Calculated properties

Er2Mn2O7 (Fd-3m), (211) surface, ending in half a plane of ErMn over 2 O | r2SCAN+U (remark: 4f levels left out) | filled surface states above valence top: 0.87 eV | tensile surface stress averaged over directions: -0.5 N/m
Sr2HoRuO6 (P21/c), (10-1) surface, ending in O over O and O | DFT-r2SCAN (remark: 4f levels left out) | filled surface states above valence top: 0.16 eV | tensile surface stress averaged over directions: 0.7 N/m
C₁₃H₁₄Cl₂N₂Pb (10-1) (P2₁/m, No. 11), terminated by Pb over 2 H | r2SCAN+rVV10 | filled surface states above valence top: 0.53 eV | tensile surface stress averaged over directions: 0.1 N/m
KNb3O8 (Cmcm), (100) surface, ending in KNb3O8 over KNb3O8 | DFT-r2SCAN | filled surface states above valence top: 0.32 eV | tensile surface stress averaged over directions: 0.2 N/m
columbite-type magnesium metavanadate (110) (Pbcn, No. 60), terminated by O over O and V | DFT-r2SCAN | filled surface states above valence top: 0.67 eV | tensile surface stress averaged over directions: -0.1 N/m
LaAu₂(SO₄)₄ (10-1) (C2/m, No. 12), terminated by 2 O over 2 O, 2 O and 2 S | DFT-r2SCAN | filled surface states above valence top: 0.20 eV | empty surface states below conduction bottom: 0.12 eV | tensile surface stress averaged over directions: 0.8 N/m
KEr(SO4)2 (P21/c), (010) surface, ending in O over K | DFT-r2SCAN | filled surface states above valence top: 0.11 eV | tensile surface stress averaged over directions: 1.1 N/m
La₂PtO₂ (001) (I4/mmm, No. 139), terminated by a half layer of Pt over La | DFT-r2SCAN | filled surface states above valence top: 0.15 eV | tensile surface stress averaged over directions: -1.1 N/m
CuTi(PO₄)₂ (10-1) (P2₁/m, No. 11), terminated by 2 O over O | DFT-r2SCAN | filled surface states above valence top: 0.18 eV | tensile surface stress averaged over directions: 0.1 N/m
ordered Hf₀.₅Ti₀.₅O₂ (100) (I-4m2, No. 119), terminated by HfTiO₄ over HfTiO₄ | DFT-r2SCAN | filled surface states above valence top: 0.19 eV | tensile surface stress averaged over directions: 2.0 N/m
Ca3TeO6 (P21/c), (010) surface, ending in O over O and CaO | DFT-r2SCAN | filled surface states above valence top: 0.85 eV | empty surface states below conduction bottom: 0.44 eV | tensile surface stress averaged over directions: -0.2 N/m
AgSiTeO₆ (010) (C2/c, No. 15), terminated by Si over 2 O and 2 O | DFT-r2SCAN | filled surface states above valence top: 0.29 eV | tensile surface stress averaged over directions: -1.4 N/m